Computed values

compound, case, functional, remark, "Ti 2p3/2 core-level binding energy (CLBE, from the surface's pre-adsorption vacuum level, aligned to one measured peak) [eV]"
bare anatase TiO2(101), "surface Ti atom (bonded to 3 O, and to N of the adsorbate; 0.9 Å above the adsorbate-free surface's top heavy atom) beside the adsorbed product of the step Hf(NMe2)3* → Hf(NMe2)2* + NMe2* (earlier: Hf(NMe2)4 dissociates at its bond to NMe2), coverage 0.86 per nm²", PBEsol ΔSCF on r2SCAN+rVV10 geometries, "its lab check passed, but had no case like this; its calibration, in a metal, may not carry over; the product may have lower forms; less sure, as electrons probably drifted into a level that the hole pulls down; less sure for a transition metal in a compound", 461.92